DFT results

Calculations on a substitutional F impurity at the O site complexed with an O vacancy defect in α-Al2O3 (spin-polarized, total moment 0 μB at charge state +3 and 1 μB at charge state +2, not the lowest-energy structure but a metastable one at charge state +3) with DD-r2SCAN (remark: the pair isn't bound at some charges; such values missed their lab check) yield an emission linewidth at 0 K for electron capture by the +3 charge state of 0.78 eV and a spectral width of the emission at T = 0 K (h⁺ capture, initial q = +2) of 0.78 eV.
Calculations on Ta on Ge's site in rutile GeO2 (P42/mnm) (net spin 0 μB at charge +1 and 1 μB at charge 0) with DD-r2SCAN (remark: such values missed their lab check) yield a spectral width of the emission at T = 0 K (h⁺ capture, initial q = 0) of 0.58 eV.
With r²SCAN, we obtain for a substitutional Mg impurity at the Si site complexed with H in an interstitial position in β-N4Si3 (spin-polarized, total moment 1 μB at charge state 0 and 0 μB at charge state -1, not the lowest-energy structure but a metastable one at charge state 0) (remark: depends on the cell's size; such values missed their lab check) an emission linewidth at 0 K for electron capture by the 0 charge state of 0.42 eV.
With HISS, we obtain for a substitutional Sn impurity at the Ga site complexed with an In vacancy defect in InGaZnO4 (indium gallium zinc oxide) (P2/m) (cation-ordered model, 6-fold O-coordinated In site, mean neighbour distance 2.19 Å, spin moment 1 μB at charge -1 and 0 μB at charge -2) (remark: the same atoms are lower as another defect; such values missed their lab check) an emission linewidth at 0 K for electron capture by the -1 charge state of 0.53 eV.
Calculations on a C-on-Si antisite defect complexed with a Si vacancy defect in 4H-CSi (first defect on the hexagonal (h) and second on the cubic (k) Si site, net magnetic moment 3 μB when the charge is -1 and 2 μB when it is -2) with DD-r2SCAN (remark: the spin is unsure; such values missed their lab check) yield a spectral width of the emission at T = 0 K (h⁺ capture, initial q = -2) of 0.39 eV.
Calculations on a substitutional Ca impurity at the Ga site complexed with a substitutional Si impurity at the Ga site in hexagonal GaN (M_tot = 1 μ_B at q = +1, M_tot = 0 μ_B at q = 0) with HISS (remark: such values missed their lab check) yield an emission linewidth at 0 K for electron capture by the +1 charge state of 0.44 eV.
Calculations on interstitial H in wurtzite BeO (P63mc) (net spin 1 μB at charge 0 and 0 μB at charge -1) with DD-r2SCAN (remark: one charge is never the lowest (negative U); such values missed their lab check) yield an emission linewidth at 0 K for electron capture by the 0 charge state of 1.15 eV and a spectral width of the emission at T = 0 K (h⁺ capture, initial q = -1) of 1.15 eV.
Calculations on a substitutional Ti impurity at the Al site in wurtzite AlN (M_tot = 0 μ_B at q = +1, M_tot = 1 μ_B at q = 0) with HSE (remark: such values missed their lab check) yield an emission linewidth at 0 K for electron capture by the +1 charge state of 0.63 eV and a spectral width of the emission at T = 0 K (h⁺ capture, initial q = 0) of 0.62 eV.
Calculations on a substitutional Fe impurity at the Ga site complexed with H in an interstitial position in monoclinic Ga2O3 (Ga site, CN = 6 (O), d_avg = 2.00 Å, M = 5 μB (q = +1), 4 μB (q = 0), metastable at q = +1) with r²SCAN (remark: the host also self-traps holes; such values missed their lab check) yield a spectral width of the emission at T = 0 K (h⁺ capture, initial q = 0) of 0.50 eV.
Calculations on a B substitutional complexed with a Te substitutional in diamond cubic Si (M_tot = 0 μ_B at q = +1, M_tot = 1 μ_B at q = 0) with HSE (remark: depends on the cell's size; such values missed their lab check) yield a spectral width of the emission at T = 0 K (h⁺ capture, initial q = 0) of 0.07 eV.
With DD-r2SCAN, we obtain for a substitutional N impurity at the O site in MgO (magnesium oxide) (Fm-3m) (M_tot = 1 μ_B at q = 0, M_tot = 0 μ_B at q = -1) (remark: such values missed their lab check) an emission linewidth at 0 K for electron capture by the 0 charge state of 0.74 eV.
With DD-r2SCAN, we obtain for an O vacancy defect complexed with an O vacancy defect in baddeleyite-type HfO2 (at O sites with 3 Hf neighbors (average 2.08 Å) and 3 Hf neighbors (average 2.08 Å), spin moment 1 μB in the +3 charge state and 0 μB in the +2 charge state) (remark: the pair isn't bound at some charges; the host also self-traps holes; such values missed their lab check) a spectral width of the emission at T = 0 K (h⁺ capture, initial q = +2) of 0.43 eV.